Ti4GaC2As (P-6m2), (11-20) surface, 4.6 Å film; DFT-r2SCAN; density of states within about 0.2 eV of the Fermi energy 0.555 states/eV per atom
CaCu2Al, (11-20) film, about 10 Å thick, with Si for the outermost Al; DFT-HSE06; calculated energy gap 0.00 eV
In2Ga2AlAs5 (I-4m2, No. 119), (100) surface, 8.2 Å thick film; DFT-PBEsol; EA 4.06 eV
ZrAu2Ga (Fm-3m), (110) surface, 9.3 Å film; PBEsol+SOC; work function 4.75 eV
Fe3CuSb12 (R-3, No. 148), neutral Cu antisite on the Sb site (next to 1 Cu, 1 Fe and 2 Sb), 32-atom supercell, referenced to the pure elements; DFT-r2SCAN (remark: doubtful); formation energy E_f 1.51 eV
RhCo2Al4 (R-3m), (11-20) surface, 10.2 Å film; DFT-PBEsol; γ_surf 2.06 J/m^2
SnSbTe3 (P21/m, No. 11); rVV10; density of states within about 0.4 eV of the Fermi energy 0.495 states/eV per atom
Sc4HfN4 (R-3m, No. 166); DFT-r2SCAN; c33 301.1 GPa; c44 59.86 GPa; Voigt-Reuss-Hill Poisson ratio ν_VRH 0.247; polycrystalline longitudinal elastic wave velocity vl 7.095 km/s; polycrystalline shear wave velocity 4.113 km/s; Debye temperature derived from elastic moduli 578.9 K
AlB2-type ZrB2, Zn-on-Zr substitution, sublattice concentration 1/8; r2SCAN+rVV10; ΔE_sub 4.97 eV
HfTi2AlN (Cmcm, No. 63), neutral missing Ti atom, periodic cell with 30 atoms; r2SCAN+SOC; density of states within about 0.4 eV of the Fermi energy 0.568 states/eV per atom
Cs3F2Cl (P-3m1, No. 164), (10-10) surface, 7.6 Å thick film; HISS; ionization potential 7.23 eV
RbTlLiMnH6 (P3m1, No. 156); MACE-MPA-0 (machine-learned potential); volume per atom 13.5 Å3/atom
ScNi2P2 (P-3m1), Nb substituting for Sc, 1 in 6; PBEsol+DMFT; highest long-lived on-site d-electron moment in the paramagnetic (PM) phase 0.121 μB; instantaneous d-shell moment (maximum over sites) 1.735 μB
Ag2SnTe3 (Fdd2, No. 43), Cl-on-Te substitution (site 1 of 3), sublattice concentration 1/12; DFT-r2SCAN; ΔE_sub -0.45 eV
HfTa4Nb5 (P4/mmm, No. 123), (101) surface, 6.4 Å thick film; DFT-HSE06; density of states within about 0.2 eV of the Fermi energy 0.919 states/eV per atom
Rb2GeClI2Br (Immm); PET-MAD-S 1.6 (machine-learned potential) (remark: doubtful: the cell and its end members may not have kept one structure); mixing energy relative to Rb2GeClBr3 and Rb2GeClI3 in the Immm structure -21.69 meV per atom
Sr2SbBr (R-3m, No. 166), (11-20) surface, 4.7 Å thick film; DFT-HSE06; γ_surf 0.48 J/m^2
Ti3C2Si MAX phase, Li-on-Ti substitution (6-fold site), dopant: Li, 5.56%; DFT-r2SCAN; density of states within about 0.4 eV of the Fermi energy 0.299 states/eV per atom
Ta2Mn (I4/mmm, No. 139), (001) surface, 19.3 Å thick film; MS-B86bl (remark: doubtful: it includes the strain energy of another functional's geometry); γ_surf 3.20 J/m^2
TiCuSb (I4/mmm, No. 139), (100) surface, 11.6 Å thick film; DFT-HSE06; work function 4.37 eV
TaNb2Mn3 (P4/mmm, No. 123), neutral missing Mn atom (next to 4 Nb and 4 Ta), 24-atom supercell, referenced to the pure elements; DFT-HSE06 (remark: doubtful: it includes the strain energy of another functional's geometry); formation energy E_f 1.23 eV
TiAl3-type TaPd3, Mo-on-Pd substitution (site 1 of 2), sublattice concentration 1/27; DFT-PBEsol; density of states within about 0.4 eV of the Fermi energy 0.477 states/eV per atom
Pt2ZnGe2, (11-20) film, about 9 Å thick (on the ordered crystal's own axes), with Ni for the outermost Pt; DFT-PBEsol; work function 4.50 eV
Mg2Sc2Pd5Pt7 (I-42m, No. 121); HSEsol; density of states within about 0.4 eV of the Fermi energy 0.624 states/eV per atom; mixing energy relative to MgScPd6 and MgScPt6 in the P4/mmm structure 8.097 meV per atom